Computed values

| formula | method | remark | result |
|---|---|---|---|
| cubic GaAs (111)B with a rhombohedral RbYS₂ (0001) overlayer | r2SCAN+rVV10 | - | work of separation 0.614 J/m²; shortest distance across 2.23 Å; interface dipole -5.05 eV |
| trigonal Te (101̄0) with a tetragonal NaMgAs (001) overlayer, coincidence cell 2 | r2SCAN+rVV10 | - | work of separation 0.382 J/m²; shortest distance across 2.79 Å; interface dipole -1.53 eV |
| Pnma Sr3SiO(010) on Fm-3m MgS(100) | r2SCAN+rVV10 | - | work of separation 0.828 J/m²; shortest distance across 1.93 Å; interface dipole -0.254 eV |
| rhombohedral La₄Ti₃O₁₂ (0001) with a hexagonal TaS₂ (0001) overlayer | r2SCAN+rVV10 | this method failed a lab check: work of separation | work of separation 0.567 J/m² |
| α-BaCu₂S₂ (100) with an orthorhombic YF₃ (010) overlayer | r2SCAN+rVV10 | - | work of separation 0.882 J/m²; shortest distance across 2.56 Å; interface dipole -0.223 eV |
| orthorhombic BaGeO₃ (001) with an orthorhombic InSbS₃ (001) overlayer | r2SCAN+rVV10 | - | work of separation 0.345 J/m²; shortest distance across 2.14 Å; interface dipole 1.38 eV |
| ferroelectric orthorhombic ZrO₂ (100) with a cubic TaC (100) overlayer | r2SCAN+rVV10 | this method failed a lab check: work of separation | work of separation 2.06 J/m² |
| Pmmn Cu3Sn(100) on R-3m PtCoO2(0001) | r2SCAN+rVV10 | - | work of separation 5.07 J/m²; shortest distance across 2.60 Å; contact potential -0.552 eV |